Formula	Space group	System	Theory	Remark	Result
Pt12ZnAl3	P4/mmm	-	LDA (VWN)	-	density of electronic states g(E) within roughly 0.4 eV on either side of the Fermi level 0.667 states/eV per atom
VSTe	P3m1	lattice fixed to that of HfSTe	GGA-PBE	-	density of electronic states g(E) within roughly 0.4 eV on either side of the Fermi level 0.922 states/eV per atom; spin polarization near the Fermi level 75.59 %; largest single-site spin moment (m_max) 1.525 μB
Si2GeSn	Cm	+1% biaxial strain in the (001) plane, other dimensions held	GGA-PBEsol	-	density of electronic states g(E) within roughly 0.4 eV on either side of the Fermi level 0.096 states/eV per atom; strain-induced change in total energy 2.336 meV atom⁻¹; mean biaxial stress (tension positive) 1.672 GPa
TiVO4	P21/c	biaxially strained by -0.5% in the (001) plane	GGA-PBEsol	-	density of electronic states g(E) within roughly 0.4 eV on either side of the Fermi level 0.447 states/eV per atom; spin polarization near the Fermi level 77.12 %; largest single-site spin moment (m_max) 0.907 μB; strain-induced change in total energy 0.752 meV atom⁻¹; mean biaxial stress (tension positive) -2.050 GPa
Nb2Mo2Se5Te3	P3m1	-	optB88-vdW	-	density of electronic states g(E) within roughly 0.4 eV on either side of the Fermi level 0.461 states/eV per atom; largest single-site spin moment (m_max) 0.004 μB
La2RuAl8	P4/mmm	-	PW91	-	density of electronic states g(E) within roughly 0.4 eV on either side of the Fermi level 0.380 states/eV per atom
La4Mn3FeSi4	Pmm2	-	PW91	-	density of electronic states g(E) within roughly 0.4 eV on either side of the Fermi level 0.822 states/eV per atom; spin polarization near the Fermi level -37.73 %; largest single-site spin moment (m_max) 2.009 μB
Ba2TaSnO6	P4/mmm	(001)-plane biaxial strain: +4.5%, cell clamped out of plane	GGA-PBE	doubtful	density of electronic states g(E) within roughly 0.4 eV on either side of the Fermi level 0.162 states/eV per atom
Au8SbAs3	Amm2	-	SCAN	-	density of electronic states g(E) within roughly 0.4 eV on either side of the Fermi level 0.402 states/eV per atom
CoCu	Imma	-	GGA-PBE	-	density of electronic states g(E) within roughly 0.4 eV on either side of the Fermi level 0.963 states/eV per atom; spin polarization near the Fermi level -65.83 %; largest single-site spin moment (m_max) 1.651 μB
WTiO4	P-421m	+3% biaxial strain in the (001) plane	GGA-PBEsol	doubtful: the average over energy may be far from the value at the Fermi level itself, and can even change the other way	density of electronic states g(E) within roughly 0.4 eV on either side of the Fermi level 0.441 states/eV per atom
Te	Pm-3m	relaxed from Pmma	LDA	-	density of electronic states g(E) within roughly 0.4 eV on either side of the Fermi level 0.580 states/eV per atom
Zr3Al3C5	P63/mmc	ε = +3% along [0001], all other strain components zero	r²SCAN	-	density of electronic states g(E) within roughly 0.4 eV on either side of the Fermi level 0.088 states/eV per atom; strain-induced change in total energy 12.31 meV atom⁻¹; stress along the uniaxial loading direction (positive for tension) 10.41 GPa
Ru2PtNiSi8	R3m	-	r²SCAN	-	density of electronic states g(E) within roughly 0.4 eV on either side of the Fermi level 0.312 states/eV per atom
SnW2SiO8	Imm2	-	GGA-PBEsol	-	density of electronic states g(E) within roughly 0.4 eV on either side of the Fermi level 0.438 states/eV per atom
SbAs	P2/m	-	LDA	-	density of electronic states g(E) within roughly 0.4 eV on either side of the Fermi level 0.198 states/eV per atom